{"formula": "diyttrium carbide", "sg": "R-3m, no. 166", "case": "ε_biax = +4.5% in the (0001) plane, all other strains zero", "xc": "DFT-r2SCAN", "(ρλ)_ab [10⁻¹⁶ Ω m²]": 21.80, "(ρλ)_c [10⁻¹⁶ Ω m²]": 101.6, "E_strained − E_unstrained [meV per atom]": 54.48, "mean in-plane normal stress in the tension-positive convention [GPa]": 7.697}